First-principles data

At the ωB97M-V/C-PCM//B3LYP-D4 level, the aqueous cleavage of the Ge-Ge bond of Ge(GeH3)2F-GeH3 (a cluster model of germanium) by HF (3 further explicit waters, etchant at 1 mol/L, direct path with no adduct) (remark: this method missed its lab check) shows a G_rel of the reactant complex (RC) at 25 °C, with the infinitely separated reactants set to zero of 36.8 kJ mol⁻¹, a Gibbs energy of activation Δ‡G at 25 °C referenced to the separated reactants (Ge–F bond making, Ge–Ge bond breaking, 4 hydrogen transfers) of 166.5 kJ mol⁻¹ and a G_rel of the product complex (25 °C, reference: infinitely separated reactants) of 17.2 kJ mol⁻¹.
According to harmonic transition-state theory on rev-vdW-DF2, the reaction AlBr3* → AlBr2* + Br* on Al-terminated Al3Ta(110) (remark: this method missed its lab check on barriers) has a log10 kf(200 °C) in s⁻¹ of 8.4, a log10 kf(300 °C) in s⁻¹ of 9.2, a log10 kf(400 °C) in s⁻¹ of 9.7, a log10(k_rev/s⁻¹) at 300 °C, per site at unit coverages of 11.5 and a log10 of the reactive sticking probability at 300 °C of 0.0.
According to ωB97M-V/SMD//B3LYP-D4, the second intermediate in the aqueous cleavage of the Sn-O bond of Sn(OH)3-OZn(OH)(H2O)2 (a cluster model of an oxide of In, Ga, Zn or Sn, such as IGZO or ITO) by H3PO4 (3 further explicit waters, etchant at 1 mol/L, a path on which the metal first binds the new group; at this point: with the bond whole and a new group other than water on the metal) has a Sn(central)–O(leaving) Wiberg index of 0.24, a charge of the central Sn in Knizia's intrinsic atomic orbital scheme of 1.94 e and an IAO partial charge of the leaving oxygen atom of -0.82 e.
At the HSE06 level, the Ge_Si–C_i center in diamond cubic silicon (charge -1, spin 1/2, about Cs symmetry, nucleus: Ge with 4 Si at 2.41 to 2.47 Å, part of the defect, 3.97 Å from the atom with the most spin) (remark: the isotropic part lacks core polarization) shows an isotropic ⁷³Ge hyperfine constant of -0.01 MHz and an anisotropic ⁷³Ge hyperfine coupling constant b (A∥ = a + 2b) of 0.04 MHz.
According to RPBE, B migration by the interstitial mechanism in Mo in Im-3m (path: the lowest for long-range travel) (remark: the same calculation in PBEsol missed its lab check) has a ΔVm (> 0 if the migration barrier rises under compression) of 0.7 Å3, a strain derivative of the migration barrier for biaxial strain in the (110) plane (tensile positive), minimum over orientations of -63 meV/%, a rate of change of the diffusion barrier with equibiaxial tensile strain in the (110) plane, highest value over orientations of 92 meV/%, a (∂Em/∂ε)_min over orientations, uniaxial stress along [100], tension positive of -74 meV/% and a maximum strain derivative of the migration barrier over orientations, uniaxial stress along [100] (tensile strain positive) of 132 meV/%.
According to optB88-vdW//rev-vdW-DF2, the reaction cyclo[CCCHCHCHCH]* → CHCHCHCHCC* on Si-terminated tetragonal WSi2(112) (remark: the same calculation in rev-vdW-DF2 missed its lab check; the surface itself rearranges) has a barrier height from the adsorbed reactant to the transition state of 1.68 eV.
According to PBEsol, Sn2Sc in #141 (r2SCAN structure) has a Fermi velocity averaged over the Fermi surface of 5.93 ×10⁵ m/s.
According to PBEsol, an α-In2Se3-type monolayer of In2Se3 (at -2% biaxial strain, relaxed from a polar start, fourfold metal below and sixfold above) (remark: not checked against measurements; another form is lower than the polar one) has a VBM energy with the top-side vacuum level set to zero of -6.196 eV and an energy of the conduction band bottom with the top-side vacuum level set to zero of -5.367 eV.